Ga₂NAs in P3m1, No. 156, (0001)-plane biaxial strain: -1% by SCAN → density of states within about 0.2 eV of the Fermi level 0.121 states/eV per atom, energy relative to the unstrained cell 2.028 meV/atom, mean in-plane stress, positive in tension -2.390 GPa
TaZnBi in I4/mmm, No. 139 by HISS+SOC → density of states within about 0.2 eV of the Fermi level 0.326 states/eV per atom
nickel monosilicide (NiSi) in I4₁/amd, No. 141 by WC → density of states within about 0.2 eV of the Fermi level 0.564 states/eV per atom, mean Fermi velocity 4.315 10⁵ m/s
Sr2Zn2GeSn in P-6m2 by WC → density of states within about 0.2 eV of the Fermi level 0.284 states/eV per atom
SrMgIn₂Zn₂ in P3̄m1, No. 164 by LDA → density of states within about 0.2 eV of the Fermi level 0.411 states/eV per atom
BaZn₄La in F4̄3m, No. 216 by HSE06 → density of states within about 0.2 eV of the Fermi level 0.685 states/eV per atom
RuRhP in F4̄3m, No. 216 by SCAN → density of states within about 0.2 eV of the Fermi level 0.917 states/eV per atom, mean Fermi velocity 4.931 10⁵ m/s
Sc₂TeS in R3m, No. 160, (112̄0)-plane biaxial strain: -1% by vdW-DF (remark: doubtful: the average over energy may be far from the value at the Fermi level itself, and can even change the other way) → density of states within about 0.2 eV of the Fermi level 0.275 states/eV per atom
β-TiCu₃, uniaxial strain ε = -2% along [010] by OFR2 → density of states within about 0.2 eV of the Fermi level 0.650 states/eV per atom
Hf₂V₃Co in R3̄m, No. 166 by HSEsol → density of states within about 0.2 eV of the Fermi level 0.302 states/eV per atom, shear modulus (Hill average) 73.89 GPa, Young's modulus (Hill average) 196.5 GPa, elastic constant C11 275.4 GPa, elastic constant C12 128.5 GPa, elastic constant C13 162.1 GPa
B2 nickel monoaluminide, uniaxial strain ε = -1% along [110] by optB88-vdW → density of states within about 0.2 eV of the Fermi level 0.416 states/eV per atom, mean Fermi velocity 7.046 10⁵ m/s, energy relative to the unstrained cell 0.776 meV/atom, uniaxial stress, positive in tension -2.104 GPa
cubic lanthanum dihydride, (110)-plane biaxial strain: +1% by LDA → density of states within about 0.2 eV of the Fermi level 0.318 states/eV per atom, mean Fermi velocity 5.067 10⁵ m/s, energy relative to the unstrained cell 0.965 meV/atom, mean in-plane stress, positive in tension 1.348 GPa
MoCu₂ in I4/mmm, No. 139 by HSEsol → density of states within about 0.2 eV of the Fermi level 0.492 states/eV per atom, mean Fermi velocity 6.247 10⁵ m/s
LuHBr in R3̄m, No. 166 by vdW-DF-cx → density of states within about 0.2 eV of the Fermi level 0.130 states/eV per atom
PtInSi in F4̄3m, No. 216 by HSE06 → density of states within about 0.2 eV of the Fermi level 0.295 states/eV per atom, mean Fermi velocity 10.69 10⁵ m/s
rutile niobium dioxide, at a pressure of 2.5 GPa by PBEsol → density of states within about 0.2 eV of the Fermi level 0.490 states/eV per atom
CaLaZn in I4mm, No. 107 by rMS-RPBEl → density of states within about 0.2 eV of the Fermi level 0.939 states/eV per atom, mean Fermi velocity 2.556 10⁵ m/s
VMoSi₃Ge in Cm, No. 8, biaxially strained by +4.5% in the (100) plane, cell otherwise fixed by LDA → density of states within about 0.2 eV of the Fermi level 0.379 states/eV per atom, energy relative to the unstrained cell 69.15 meV/atom, mean in-plane stress, positive in tension 16.89 GPa
Nb₂Ti₂CN₂ in Imm2, No. 44 by optB88-vdW → density of states within about 0.2 eV of the Fermi level 0.490 states/eV per atom
NiPd₂In₃ in P3̄m1, No. 164 by r2SCAN+rVV10 → density of states within about 0.2 eV of the Fermi level 0.372 states/eV per atom
ScPdNi4 in F-43m by LDA → density of states within about 0.2 eV of the Fermi level 1.177 states/eV per atom
Ca₃AlO in Pm3̄m, No. 221, uniaxial strain ε = +0.5% along [110] by SOGGA → density of states within about 0.2 eV of the Fermi level 0.699 states/eV per atom
La₂Pt₂Al in Immm, No. 71 by r2SCAN → density of states within about 0.2 eV of the Fermi level 0.695 states/eV per atom
Cs2RuClBr5 in I4mm by optB88-vdW → density of states within about 0.2 eV of the Fermi level 0.710 states/eV per atom, spin polarisation near the Fermi level -99.93 %, largest spin moment on one atom 1.386 μB